Computed values

Task: estimate the HSE06 result for Mg₂Ni₃As [R3̄m].
Answer: mean density of states in a window of roughly ±0.2 eV centred on E_F 0.392 states/eV per atom

Q: What does HSE06 give for Ga₂Al₂As₂PSb [P2]?
A: The cell volume per atom is 23.7 Å^3/atom.

Task: estimate the WC result for zinc-blende AlAs [F-43m].
Answer: ΔE_f -0.46 eV per atom
Measurements on it find a formation enthalpy of -116.3 kJ/mol (298.15 K).

Q: What does PBEsol give for Li₂SrBr₄ [C2/m]?
A: The mean clamped-ion dielectric constant is 2.941 and the direction-averaged n(0) is 1.715.

Task: estimate the HSE06 result for Pt5GaP [P4/mmm].
Answer: cell volume per atom 15.0 Å^3/atom

Task: estimate the PBEsol result for LaTeCl [P4/nmm].
Answer: computed energy band gap 0.44 eV

Q: What does HSE06 give for CsCaLaCl6 [P312] (on the lattice of CsCaLaBr6)?
A: The computed energy band gap is 6.62 eV.

Task: estimate the PBEsol result for HfRu₃B [Pm3̄m].
Answer: frequency of the lowest Γ-point optical mode (negative values denote imaginary frequencies) 133.5 cm⁻¹

Task: estimate the r2SCAN result for NbCu₄ [I4/m].
Answer: frequency of the lowest Γ-point optical mode (negative values denote imaginary frequencies) 131.3 cm⁻¹

Q: What does MGGAC give for Ti₅In [P6̄2m]?
A: The mean density of states in a window of roughly ±0.2 eV centred on E_F is 0.719 states/eV per atom.

Q: What does r2SCAN give for CsAcF₄ [P4/mmm] (uniaxial ε_[001] = +3%, ε_⊥ = 0)?
A: The total energy per atom referenced to zero strain is 4.431 meV/atom and the longitudinal stress in uniaxial tension (+) or compression (−) is 2.184 GPa.

Q: What does r2SCAN give for ZrTiSi2O8 [Immm]?
A: The polycrystalline shear modulus in the Voigt-Reuss-Hill approximation is 143.9 GPa, the Young's modulus (Voigt–Reuss–Hill average) is 364.6 GPa, the Poisson's ratio ν_H in the Hill approximation is 0.267, the longitudinal acoustic velocity (polycrystalline average) is 9.918 km/s and the transverse sound velocity v_t of the polycrystalline aggregate is 5.591 km/s.

Q: What does LDA give for Ta₂VMoC₄ [R3m]?
A: The mean density of states in a window of roughly ±0.2 eV centred on E_F is 0.420 states/eV per atom.

Task: estimate the r2SCAN result for Mo₂WRu₃Ni₆ [C2/m] (-1.2% (001) biaxial strain).
Answer: cell volume per atom 12.3 Å^3/atom

Q: What does r2SCAN give for AlInF₄ [C2/c]?
A: The ΔE_f is -3.18 eV per atom.

Q: What does r2SCAN give for Hf₃S₅Se [Cm] (remark: doubtful: it includes the strain energy of another functional's geometry)?
A: The ΔE_f is -1.78 eV per atom.

Q: What does r2SCAN give for MgZn₂O₃ [Imm2]?
A: The ΔE_f is -2.03 eV per atom.

Task: estimate the PBEsol result for CaOBr [C2/m].
Answer: polycrystalline shear modulus in the Voigt-Reuss-Hill approximation 7.00 GPa, Young's modulus (Voigt–Reuss–Hill average) 17.97 GPa, Poisson's ratio ν_H in the Hill approximation 0.284, longitudinal acoustic velocity (polycrystalline average) 2.602 km/s and transverse sound velocity v_t of the polycrystalline aggregate 1.430 km/s

Task: estimate the LDA result for InCl3 [C2/m].
Answer: computed energy band gap 3.37 eV

Task: estimate the DD-RSH-CAM result for MgZrIrAl [F4̄3m].
Answer: computed smallest valence-to-conduction band gap at the same k-point 1.750 eV

Q: What does HSE06 give for Cs₂K₂Mg₄SbAs₃ [I4mm]?
A: The cell parameter a is 6.606 angstrom, the c-axis lattice parameter is 17.09 angstrom, the D_calc is 3.506 g/cm3, the mean nearest-neighbor separation is 3.024 angstrom, the shortest bond length from Sb to its first coordination sphere is 2.887 angstrom and the maximum distance from Sb to its first-shell neighbors is 2.887 angstrom.

Task: estimate the r2SCAN result for MgY₂Rh₂ [Immm] (pressure: 1.5 GPa).
Answer: maximum distance from Rh to its first-shell neighbors 3.202 angstrom and volume strain ε_V -1.490 %

Q: What does r2SCAN give for BeHgZn2S4 [R3m] (+0.75% uniaxial strain along [1-100])?
A: The frequency of the lowest Γ-point optical mode (negative values denote imaginary frequencies) is 28.37 cm⁻¹, the mean clamped-ion dielectric constant is 6.004 and the direction-averaged n(0) is 2.450.

Task: estimate the PBEsol+D3(BJ) result for Mg₂CdZnO₄ [R3̄m] (pressure: 5 GPa).
Answer: computed smallest valence-to-conduction band gap at the same k-point 1.903 eV